Calculated properties

Formula; Space group; System; Theory; Mean bond length d_P–Cd from the defect P to its 4 nearest Cd atoms (64-atom host supercell, 1×1×1 k-mesh) [Å]
zinc-blende CdTe; F-43m; P on Te's site next to a vacancy of Te, charge +1, Cs symmetry; HSE06 at r2SCAN's lattice; 2.504